DFT results

CoN4TaZn3 (Pnma, #62)
functional: DFT (r2SCAN)
E_form: -0.34 eV/atom

Fe4LuSi2 (Pnnm, #58)
functional: DFT (r2SCAN)
G: 83 GPa
Young's modulus of elasticity: 207 GPa

BeMgTe2 (Pmc21, #26)
functional: r2SCAN+rVV10
E_form: -0.69 eV/atom

Au6Ti (R-3, #148)
functional: DFT (r2SCAN)
theoretical band gap Eg: 0.00 eV

BiCGaO5 (P21/c, #14)
functional: r2SCAN+rVV10
theoretical band gap Eg: 4.10 eV

Na2RuTaO6 (P21/c)
functional: DFT (r2SCAN)
E_form: -2.13 eV/atom

Ca2MgO3 (P-3m1)
functional: DFT (r2SCAN)
volume per atom: 12.2 Å3/atom

Heusler Co2MnSb, (210)-oriented surface
functional: DFT (r2SCAN)
vacuum work function: 4.12 eV

InS5TaTl2 (P21/m, #11)
functional: DFT (r2SCAN)
magnetic moment: 0.00 μB per atom

HfTaMoSe6 (Pm)
functional: r2SCAN+rVV10
E_form: -1.01 eV/atom

SnGe3O8 (Immm)
functional: hybrid DFT (HSE06)
theoretical band gap Eg: 3.28 eV

AuBaSe3Y (C2/m, #12)
functional: r2SCAN+rVV10
magnetic moment: 0.00 μB per atom

O3SiV (C2/c, #15), double counting: following, bands: r2scan, kelvin: 600
functional: r2SCAN+DMFT at 600 K, paramagnetic
paramagnetic DFT+DMFT gap: 3.7 eV
maximum persistent local magnetic moment along one axis in the paramagnetic state (DMFT): 2.95 μ_B
largest equal-time local moment ⟨m_z²⟩^(1/2) from dynamical mean-field theory (DMFT): 3.01 μ_B

CoSe4Ti2 (C2/m, #12)
functional: DFT (PBEsol)
crystal density: 6.45 g/cm3
E_hull (compound itself excluded from the hull): 20 meV per atom
DOS at EF: 0.54 per eV per atom

GeSSe2 (Cc, #9)
functional: DFT (r2SCAN)
crystal density: 3.99 g/cm3
E_hull (compound itself excluded from the hull): 34 meV per atom
cohesive energy per atom: 3.20 eV/atom

zirconium dioxide (P42/nmc, #137)
functional: hybrid DFT (HSE06)
theoretical direct band gap: 5.83 eV
bandgap calculated with spin–orbit coupling (SOC): 5.74 eV
crystal density: 6.11 g/cm3
E_hull (compound itself excluded from the hull): 33 meV per atom
lab value: band gap = 5.8 eV (tetragonal), density = 6.04 g/cm³ (tetragonal, ceramic); ZrO2 (tetragonal, P42/nmc): smallest direct gap = 5.87 eV (film, nanostructure, 5 nm layers in Al2O3 nanolaminate, Al2O3 absorption subtracted, optical transmission and reflection)